KAuTe3 in C2/c / r2SCAN+rVV10 / EFG tensor eigenvalue V_zz for K -0.96 ×10²¹ V/m² / η of the EFG at K 0.55 / modulus of the potassium nuclear quadrupole coupling e²Qq/h 1.40 MHz / highest-frequency K NQR line 0.733 MHz
La8CoIr3 in R-3m / r2SCAN+rVV10 / EFG tensor eigenvalue V_zz for Co -1.73 ×10²¹ V/m² / η of the EFG at Co 0.00 / modulus of the cobalt nuclear quadrupole coupling e²Qq/h 17.6 MHz / highest-frequency Co NQR line 3.77 MHz
Li5TcO5 in C2/m / r2SCAN meta-GGA / EFG tensor eigenvalue V_zz for Tc -7.80 ×10²¹ V/m² / η of the EFG at Tc 0.41 / modulus of the technetium nuclear quadrupole coupling e²Qq/h 24.3 MHz / highest-frequency Tc NQR line 4.00 MHz
Ba3BiI3 in Pm-3m / r2SCAN+rVV10 / EFG tensor eigenvalue V_zz for Ba -11.2 ×10²¹ V/m² / η of the EFG at Ba 0.00 / modulus of the barium nuclear quadrupole coupling e²Qq/h 63.8 MHz / highest-frequency Ba NQR line 31.9 MHz / EFG tensor eigenvalue V_zz for Bi 0.00 ×10²¹ V/m² / EFG tensor eigenvalue V_zz for I -10.7 ×10²¹ V/m²
C14H18Cl3NO2S in P2_1 / r2SCAN+rVV10 / EFG tensor eigenvalue V_zz for N 8.66 ×10²¹ V/m² / η of the EFG at N 0.13 / modulus of the nitrogen nuclear quadrupole coupling e²Qq/h 4.28 MHz / highest-frequency N NQR line 3.35 MHz / EFG tensor eigenvalue V_zz for S -18.6 ×10²¹ V/m² / η of the EFG at S 0.22
C11H11BrN2O2S in P-1 / r2SCAN+rVV10 / EFG tensor eigenvalue V_zz for S 18.1 ×10²¹ V/m² / η of the EFG at S 0.93 / modulus of the sulfur nuclear quadrupole coupling e²Qq/h 30.3 MHz / highest-frequency S NQR line 17.2 MHz / EFG tensor eigenvalue V_zz for Br 80.5 ×10²¹ V/m² / η of the EFG at Br 0.04
Ba2RhCu2 in R-3m / r2SCAN+rVV10 / EFG tensor eigenvalue V_zz for Ba -8.08 ×10²¹ V/m² / η of the EFG at Ba 0.00 / modulus of the barium nuclear quadrupole coupling e²Qq/h 46.1 MHz / highest-frequency Ba NQR line 23.0 MHz / EFG tensor eigenvalue V_zz for Rh 7.09 ×10²¹ V/m² / η of the EFG at Rh 0.00
Ca3YSc3Te8 in R-3m / r2SCAN+rVV10 / EFG tensor eigenvalue V_zz for Sc -0.63 ×10²¹ V/m² / η of the EFG at Sc 0.23 / modulus of the scandium nuclear quadrupole coupling e²Qq/h 3.37 MHz / highest-frequency Sc NQR line 0.719 MHz
RbLiBe2Cl6 in R-3 / r2SCAN+rVV10 / EFG tensor eigenvalue V_zz for Cl 9.14 ×10²¹ V/m² / η of the EFG at Cl 0.50 / modulus of the chlorine nuclear quadrupole coupling e²Qq/h 18.1 MHz / highest-frequency Cl NQR line 9.40 MHz
La3Co3Al in Cmcm / r2SCAN meta-GGA / EFG tensor eigenvalue V_zz for Al -2.18 ×10²¹ V/m² / η of the EFG at Al 0.81 / modulus of the aluminum nuclear quadrupole coupling e²Qq/h 7.72 MHz / highest-frequency Al NQR line 2.11 MHz
Ba3Ca2Ag3 in Cmcm / r2SCAN meta-GGA / EFG tensor eigenvalue V_zz for Ca 0.81 ×10²¹ V/m² / η of the EFG at Ca 0.11 / modulus of the calcium nuclear quadrupole coupling e²Qq/h 0.803 MHz / highest-frequency Ca NQR line 0.172 MHz
SrPTe3 in P2_1/c / r2SCAN+rVV10 / EFG tensor eigenvalue V_zz for Sr 1.62 ×10²¹ V/m² / η of the EFG at Sr 0.89 / modulus of the strontium nuclear quadrupole coupling e²Qq/h 12.0 MHz / highest-frequency Sr NQR line 1.86 MHz / EFG tensor eigenvalue V_zz for P 1.54 ×10²¹ V/m² / η of the EFG at P 0.06
Nb2Te3S in P3m1 / r2SCAN+rVV10 / EFG tensor eigenvalue V_zz for S -1.64 ×10²¹ V/m² / η of the EFG at S 0.00 / modulus of the sulfur nuclear quadrupole coupling e²Qq/h 2.75 MHz / highest-frequency S NQR line 1.37 MHz
FrRa2Co2F9 in R3m / r2SCAN+U / EFG tensor eigenvalue V_zz for Fr 10.7 ×10²¹ V/m² / η of the EFG at Fr 0.00
Ag2AuSnSe4 in I-42m / r2SCAN+rVV10 / EFG tensor eigenvalue V_zz for Ag -2.56 ×10²¹ V/m² / η of the EFG at Ag 0.00 / EFG tensor eigenvalue V_zz for Sn -0.17 ×10²¹ V/m² / η of the EFG at Sn 0.00 / EFG tensor eigenvalue V_zz for Se 22.7 ×10²¹ V/m² / η of the EFG at Se 0.50
ZnAl2Te4 in I-4 / r2SCAN+rVV10 / EFG tensor eigenvalue V_zz for Zn 0.22 ×10²¹ V/m² / η of the EFG at Zn 0.00 / modulus of the zinc nuclear quadrupole coupling e²Qq/h 0.652 MHz / highest-frequency Zn NQR line 0.196 MHz / EFG tensor eigenvalue V_zz for Te -24.4 ×10²¹ V/m² / η of the EFG at Te 0.37
TbWC2 in Pnma / r2SCAN meta-GGA / EFG tensor eigenvalue V_zz for W 18.9 ×10²¹ V/m² / η of the EFG at W 0.58
Cs2AgFeCl6 double perovskite / r2SCAN+U+rVV10 / EFG tensor eigenvalue V_zz for Cs -0.05 ×10²¹ V/m² / η of the EFG at Cs 0.00 / modulus of the cesium nuclear quadrupole coupling e²Qq/h 0.0042 MHz / highest-frequency Cs NQR line 0.0009 MHz / EFG tensor eigenvalue V_zz for Ag -0.108 ×10²¹ V/m² / η of the EFG at Ag 0.00
Sr2CuZrS5 in Cmc2_1 / r2SCAN meta-GGA / EFG tensor eigenvalue V_zz for Cu -3.81 ×10²¹ V/m² / η of the EFG at Cu 0.56 / modulus of the copper nuclear quadrupole coupling e²Qq/h 20.3 MHz / highest-frequency Cu NQR line 10.7 MHz / EFG tensor eigenvalue V_zz for Zr -4.83 ×10²¹ V/m² / η of the EFG at Zr 0.45
CaScPu2O8 in P2 / r2SCAN+U / EFG tensor eigenvalue V_zz for Ca 3.50 ×10²¹ V/m² / η of the EFG at Ca 0.47 / modulus of the calcium nuclear quadrupole coupling e²Qq/h 3.46 MHz / highest-frequency Ca NQR line 0.723 MHz / EFG tensor eigenvalue V_zz for Sc 1.79 ×10²¹ V/m² / η of the EFG at Sc 0.48
CsAgSnBr4 in P2_1/m / r2SCAN+rVV10 / EFG tensor eigenvalue V_zz for Cs -2.15 ×10²¹ V/m² / η of the EFG at Cs 0.51 / modulus of the cesium nuclear quadrupole coupling e²Qq/h 0.178 MHz / highest-frequency Cs NQR line 0.037 MHz / EFG tensor eigenvalue V_zz for Ag -10.7 ×10²¹ V/m² / η of the EFG at Ag 0.02
NbClF8 in Pcca / r2SCAN+rVV10 / EFG tensor eigenvalue V_zz for Nb -6.80 ×10²¹ V/m² / η of the EFG at Nb 0.07 / modulus of the niobium nuclear quadrupole coupling e²Qq/h 52.6 MHz / highest-frequency Nb NQR line 8.77 MHz / EFG tensor eigenvalue V_zz for Cl -78.5 ×10²¹ V/m² / η of the EFG at Cl 0.19
Pd7SbP2 in I4/mmm / r2SCAN meta-GGA / EFG tensor eigenvalue V_zz for Sb 5.61 ×10²¹ V/m² / η of the EFG at Sb 0.00 / modulus of the antimony nuclear quadrupole coupling e²Qq/h 73.6 MHz / highest-frequency Sb NQR line 22.1 MHz / EFG tensor eigenvalue V_zz for P 0.92 ×10²¹ V/m² / η of the EFG at P 0.00
CsRe3O6F10 in P-1 / r2SCAN meta-GGA / EFG tensor eigenvalue V_zz for Cs -2.50 ×10²¹ V/m² / η of the EFG at Cs 0.50 / modulus of the cesium nuclear quadrupole coupling e²Qq/h 0.207 MHz / highest-frequency Cs NQR line 0.043 MHz
La2Cu2I in P-6m2 / r2SCAN+rVV10 / EFG tensor eigenvalue V_zz for La -0.17 ×10²¹ V/m² / η of the EFG at La 0.00 / modulus of the lanthanum nuclear quadrupole coupling e²Qq/h 0.840 MHz / highest-frequency La NQR line 0.180 MHz / EFG tensor eigenvalue V_zz for I 8.17 ×10²¹ V/m² / η of the EFG at I 0.00
ZrCo4Zn8 in I4/mmm / r2SCAN meta-GGA / EFG tensor eigenvalue V_zz for Zr 8.19 ×10²¹ V/m² / η of the EFG at Zr 0.00 / modulus of the zirconium nuclear quadrupole coupling e²Qq/h 34.9 MHz / highest-frequency Zr NQR line 10.5 MHz / EFG tensor eigenvalue V_zz for Co 1.89 ×10²¹ V/m² / η of the EFG at Co 0.43
GaSi64 in P-43m / r2SCAN meta-GGA / EFG tensor eigenvalue V_zz for Ga 0.00 ×10²¹ V/m²
ScZrInGa in P4mm / r2SCAN meta-GGA / EFG tensor eigenvalue V_zz for Sc 0.26 ×10²¹ V/m² / η of the EFG at Sc 0.00 / modulus of the scandium nuclear quadrupole coupling e²Qq/h 1.39 MHz / highest-frequency Sc NQR line 0.297 MHz / EFG tensor eigenvalue V_zz for Zr 3.29 ×10²¹ V/m² / η of the EFG at Zr 0.00
SrAs2S4 in Cc / r2SCAN+rVV10 / EFG tensor eigenvalue V_zz for Sr 6.87 ×10²¹ V/m² / η of the EFG at Sr 0.45 / modulus of the strontium nuclear quadrupole coupling e²Qq/h 50.7 MHz / highest-frequency Sr NQR line 8.30 MHz
BaNi4Ga6 in P-6m2 / r2SCAN meta-GGA / EFG tensor eigenvalue V_zz for Ba -3.95 ×10²¹ V/m² / η of the EFG at Ba 0.00 / modulus of the barium nuclear quadrupole coupling e²Qq/h 22.5 MHz / highest-frequency Ba NQR line 11.3 MHz
ordered Ba0.1875Sr0.75Ca0.0625 in P4/mmm / r2SCAN meta-GGA / EFG tensor eigenvalue V_zz for Ca -0.08 ×10²¹ V/m² / η of the EFG at Ca 0.00 / modulus of the calcium nuclear quadrupole coupling e²Qq/h 0.075 MHz / highest-frequency Ca NQR line 0.016 MHz
Ti3Zn4 in P6_3/m / r2SCAN meta-GGA / EFG tensor eigenvalue V_zz for Ti -1.39 ×10²¹ V/m² / η of the EFG at Ti 0.00 / modulus of the titanium nuclear quadrupole coupling e²Qq/h 8.30 MHz / highest-frequency Ti NQR line 1.78 MHz